Compound & System & Theory & Remark & s-like net spin within the atom's PAW radius [electrons] & Spin-up minus spin-down p occupancy of the atom's PAW sphere [electrons] \\
\hline
amorphous InGaZnO4 & O atom (neighbours Ga at 1.85 Å (which has 4 O), Zn at 2.07 Å (4 O), In at 2.12 Å (4 O), Zn at 2.38 Å (5 O); 2.14 Å from the defect) at an O vacancy (charge +1; the missing O was bonded to 2 In, 1 Ga and 1 Zn; nearest metals In at 2.1 Å, In at 2.2 Å, Ga at 2.4 Å, Zn at 2.5 Å and In at 3.2 Å) & r2SCAN & a learned potential made the glass; this form is never the stable one in HSE06 & 0.007 & 0.064 \\